{"compound": "trigonal ZnO", "space_group": "P3m1", "method": "r²SCAN", "powder SHG coefficient [pm/V]": 11.9, "max. d_SHG (all polarizations parallel) [pm/V]": 23.8, "Miller coefficient [pm/V]": 0.297}
{"compound": "cubic Li3AlN2", "space_group": "Ia-3", "system": "electrons as charge carriers", "method": "r²SCAN + SOC", "thermopower at 600 K for a doping level of 1e+18 cm⁻³ [μV/K]": -562, "thermopower at 600 K for a doping level of 1e+19 cm⁻³ [μV/K]": -365, "thermopower at 600 K for a doping level of 1e+20 cm⁻³ [μV/K]": -180, "thermopower at 600 K for a doping level of 1e+21 cm⁻³ [μV/K]": -53}
{"compound": "wurtz-stannite AgCd2GaSe4", "space_group": "Pmn21", "method": "r²SCAN+rVV10 and r²SCAN", "single-crystal elastic constant C11 [GPa]": 77.0, "single-crystal elastic constant C12 [GPa]": 48.3, "single-crystal elastic constant C13 [GPa]": 41.9, "single-crystal elastic constant C22 [GPa]": 76.9, "single-crystal elastic constant C23 [GPa]": 42.1, "single-crystal elastic constant C33 [GPa]": 91.2}
{"compound": "monoclinic ordered GeSe0.2S0.8", "space_group": "C2/m", "method": "r²SCAN + SOC", "remark": "The undoped crystal's own electrons and holes change the coefficient by 10 μV/K or more up to 10¹⁸ per cm³ at 300 K, up to 10¹⁹ at 600 K and up to 10¹⁹ at 900 K, and the second set's often at heavier doping and lower temperature too. Those values hang on the gap, and on giving electrons and holes the same relaxation time. r2SCAN usually makes a gap too narrow. HSE06 gives these bands a gap of 0.14 eV", "electrical conductivity divided by relaxation time (undoped, third-best conducting axis, 300 K) [×10¹⁸ per Ω m s]": 0.98, "electrical conductivity divided by relaxation time (undoped, third-best conducting axis, 600 K) [×10¹⁸ per Ω m s]": 3.5, "electrical conductivity divided by relaxation time (undoped, third-best conducting axis, 900 K) [×10¹⁸ per Ω m s]": 7.3}
{"compound": "K2PtSe2", "space_group": "Immm", "method": "r²SCAN+rVV10", "E_form [eV per atom]": -1.1}
{"compound": "tetragonal Rh2UO6", "space_group": "P42/mnm", "method": "r²SCAN", "one-dimensional r.m.s. amplitude of vibration of rhodium atoms at 0 K [angstrom]": 0.029, "one-dimensional r.m.s. amplitude of vibration of uranium atoms at 0 K [angstrom]": 0.025, "one-dimensional r.m.s. amplitude of vibration of oxygen atoms at 0 K [angstrom]": 0.055}
{"compound": "triclinic SeS", "space_group": "P1", "system": "p-type transport", "method": "r²SCAN + SOC", "thermopower at 900 K for a doping level of 1e+18 cm⁻³ [μV/K]": 716, "thermopower at 900 K for a doping level of 1e+19 cm⁻³ [μV/K]": 518, "thermopower at 900 K for a doping level of 1e+20 cm⁻³ [μV/K]": 321, "thermopower at 900 K for a doping level of 1e+21 cm⁻³ [μV/K]": 134}
{"compound": "rhombohedral CaLaAsSe", "space_group": "R3m", "system": "at 300 K", "method": "r²SCAN+rVV10", "κ_L along a [W/(m K)]": 7.8, "LTC along the b-axis [W/(m K)]": 7.8, "lattice thermal conductivity along the c axis [W/(m K)]": 4.9}
{"compound": "monoclinic Ag4CdGe2S7", "space_group": "Cc", "method": "r²SCAN", "Raman shift of the strongest line [1/cm]": 366, "integrated intensity of the strongest Raman line as a percentage of the total": 17, "scattering efficiency of the most intense Raman band [×10⁻⁹ per cm per sr]": 2100, "Raman scattering efficiency integrated over the whole spectrum [×10⁻⁹ per cm per sr]": 12000, "Tr(ε_∞)/3": 6.63}
{"compound": "Mo2Te3Se", "space_group": "P3m1", "method": "r²SCAN and r²SCAN+rVV10", "remark": "signs depend on the cell's orientation", "linear electro-optic coefficient r33 [pm/V]": 2.72, "linear electro-optic coefficient r51 [pm/V]": 0.16, "linear electro-optic coefficient r13 [pm/V]": 0.12, "linear electro-optic coefficient r22 [pm/V]": 0.11}
{"compound": "matlockite-type PbIF", "method": "r²SCAN+rVV10", "ω_max [1/cm]": 334, "frequency of the uppermost LO branch as q → 0 [1/cm]": 334, "mean phonon frequency [1/cm]": 111, "Debye temperature θ_D from the average phonon frequency [K]": 214, "largest gap in the phonon spectrum [1/cm]": 39, "zero-point energy [meV atom⁻¹]": 20.7}
{"compound": "Ca4MgF10", "space_group": "I4/m", "system": "electrons", "method": "HSE06 + SOC", "thermopower at 900 K for a doping level of 1e+18 cm⁻³ [μV/K]": -561, "thermopower at 900 K for a doping level of 1e+19 cm⁻³ [μV/K]": -364, "thermopower at 900 K for a doping level of 1e+20 cm⁻³ [μV/K]": -177}